Compound  Space group  System  Functional  Remark  Result
TiWC2  P63/mmc  (20-21) surface  r²SCAN  -  E_surf 3.16 J/m^2
CoB  Pnma  (210) surface, slab: large  r²SCAN  -  Ead of H using r²SCAN -0.32 eV; Ead of Cl using r²SCAN -0.70 eV; r²SCAN adsorption energy difference ΔE_H* − ΔE_Cl* 0.38 eV
Zr3TaN2  Cmcm  (101) surface  r²SCAN  -  WF 3.86 eV
Hf₆Pd₁₆Al₇  Fm3̄m, cubic  (210) slab  r²SCAN  -  E_surf 1.86 J/m^2
BaLaAlHfO6  F-43m  neutral O vacancy  HSEsol  -  M_tot(with vacancy) − M_tot(pristine) 0.00 μ_B
Tl₆AgBa₁₄F₄₆  P3̄, trigonal  -  r²SCAN  -  net magnetization 0.00 Bohr magnetons per atom
Ti₂VFe₆AlSi₂  Immm, orthorhombic  -  HSE  -  calculated energy gap 1.55 eV
CsBaTa₂O₆F  P4/mmm, tetragonal  -  r²SCAN  -  average volume per atom 16.3 Å³ per atom
ScCoAl  Pnma, orthorhombic  -  RPBE  −1.03 eV on another face  DFT (RPBE) adsorption energy for N* -1.38 eV
Bi₂CdO₄  I4/mmm, tetragonal  -  HSE06 with spin-orbit coupling where it matters, at 300 K  -  n-type DOS effective mass md* at the HSE06 level 0.36 m0
Gd₂B₄O₉  P1̄, triclinic  -  r²SCAN  -  average volume per atom 9.4 Å³ per atom
In2(CN2)3  C2  -  HSE  -  calculated energy gap 2.13 eV
LiZn2BO4  Pc  -  G₀W₀@r2SCAN (with r2SCAN's spin-orbit coupling added)  -  calculated min. direct gap (G0W0, incl. SOC) 5.63 eV; calculated offset of the smallest direct gap above the band gap in G0W0 with SOC 0.00 eV
BeGaAlO₄  Pnma, orthorhombic  -  HSE  -  calculated Eg (direct) 6.51 eV; calculated band gap including spin-orbit coupling 6.51 eV
Cs₆PdI₄  R3̄c, rhombohedral  -  HSE  -  calculated energy gap 1.74 eV
LiNi₈Ga₃O₁₆  P4̄m2, tetragonal  -  r²SCAN  the magnetic order is undecided  maximum local magnetic moment 1.29 μ_B; saturation magnetization 0.09 T; magnitude of the spin polarisation P at the Fermi energy 93 %; E(lowest non-FM order) − E(FM) -1 meV per magnetic atom
NdAl₃C₃  R3m, rhombohedral  -  r2SCAN+rVV10  -  bulk modulus K 155 GPa
SrTa2O6  Pnma  (010) surface  r²SCAN  -  E_surf 1.06 J/m^2
TiV₂O₄  P1, triclinic  -  r²SCAN  -  bulk modulus K 165 GPa
BaSc₂Se₄  Pnma, orthorhombic  -  r²SCAN  -  enthalpy of formation -2.12 eV per atom
TiAg₂Al₅  P4/mmm, tetragonal  -  r²SCAN  -  net magnetization 0.00 Bohr magnetons per atom
Ba₂WRe₂O₁₂  C2/c, monoclinic  -  GGA-PBEsol  -  bulk modulus K 29 GPa
Cs₂KHgInTeS₃  P2₁/c, monoclinic  -  HSE  -  calculated Eg (direct) 2.46 eV; calculated band gap including spin-orbit coupling 2.35 eV
Ag₃Al₅S₉  P2₁, monoclinic  -  r2SCAN+rVV10  -  net magnetization 0.00 Bohr magnetons per atom